First-principles data

1. ordered Cd0.5Mg0.5MoO4 (P2): LDA (remark: doubtful) harmonic average of the effective mass of holes over crystal directions 1.630 m_0
2. stannite copper zinc germanium sulfide (I-42m): PBE harmonic average of the effective mass of holes over crystal directions 0.283 m_0
3. ordered Mg0.25Zn0.75GeO3 (C2): PBE (remark: doubtful) harmonic average of the effective mass of holes over crystal directions 3.342 m_0
4. Y2LuScO6 (R3): PBEsol (remark: doubtful) harmonic average of the effective mass of holes over crystal directions 1.343 m_0
5. MgGeBr6 (R3): r2SCAN (remark: doubtful) harmonic average of the effective mass of holes over crystal directions 1.509 m_0
6. MgPb3O4 (I4mm): LDA harmonic average of the effective mass of holes over crystal directions 4.275 m_0, largest normal-mode wavenumber at the simulation cell's Brillouin-zone center 530.1 cm-1
7. ordered RbCl0.5I0.5 (P4/mmm): PBE+D3(BJ) (remark: doubtful) harmonic average of the effective mass of holes over crystal directions 0.969 m_0
8. 3R-molybdenum diselenide, nanosheet, layer count 2: TPSS harmonic average of the effective mass of holes over crystal directions 1.291 m_0
9. cadmium chloride (P-4m2), nanosheet, layer count 3: PBE+D3(BJ) harmonic average of the effective mass of holes over crystal directions 1.292 m_0
10. Ga2AlP2As (Cm): PBEsol harmonic average of the effective mass of holes over crystal directions 0.215 m_0, isotropic shear modulus μ (Hill approximation) 47.42 GPa, VRH Young's modulus 118.9 GPa
11. CsKAgSbCl6 (F-43m): r2SCAN harmonic average of the effective mass of holes over crystal directions 0.401 m_0, largest normal-mode wavenumber at the simulation cell's Brillouin-zone center 276.4 cm-1
12. tetragonal red lead: optB86b-vdW harmonic average of the effective mass of holes over crystal directions 1.097 m_0
13. KAgSb2S4 (C2): PBEsol harmonic average of the effective mass of holes over crystal directions 0.364 m_0, largest normal-mode wavenumber at the simulation cell's Brillouin-zone center 320.4 cm-1
14. SrMgAlTaO6 (F-43m): r2SCAN (remark: doubtful) harmonic average of the effective mass of holes over crystal directions 1.283 m_0
15. Ga2TeSe (R3m): revPBE+D3(BJ) harmonic average of the effective mass of holes over crystal directions 0.140 m_0
16. Sc4AlGaN6 (Cm): mBJ harmonic average of the effective mass of holes over crystal directions 0.513 m_0
17. BaSeS (Cc): PBEsol (remark: doubtful) harmonic average of the effective mass of holes over crystal directions 1.294 m_0
18. Sc3AlO6 (R3): PBE (remark: doubtful) harmonic average of the effective mass of holes over crystal directions 1.428 m_0
19. Zr2SnPtS8 (C2/m): rev-vdW-DF2 harmonic average of the effective mass of holes over crystal directions 0.551 m_0
20. Al2InGaSb4 (P-42m): PBEsol harmonic average of the effective mass of holes over crystal directions 0.089 m_0, isotropic shear modulus μ (Hill approximation) 26.79 GPa, VRH Young's modulus 68.28 GPa, largest normal-mode wavenumber at the simulation cell's Brillouin-zone center 315.4 cm-1, mixing energy relative to Al3InSb4 and InGa3Sb4 in the P-43m structure 2.265 meV/atom, isotropic Poisson ratio (VRH) 0.275
21. AlGaS3 (R3c): SCAN harmonic average of the effective mass of holes over crystal directions 0.619 m_0
22. AgCuClBr (P3m1): PBEsol harmonic average of the effective mass of holes over crystal directions 0.485 m_0, isotropic shear modulus μ (Hill approximation) 6.67 GPa, VRH Young's modulus 19.04 GPa, C11 48.02 GPa, C12 35.62 GPa
23. MoSeTe (Cm): vdW-DF harmonic average of the effective mass of holes over crystal directions 1.406 m_0
24. calcium zirconate (I4/mcm): r2SCAN (remark: doubtful) harmonic average of the effective mass of holes over crystal directions 0.855 m_0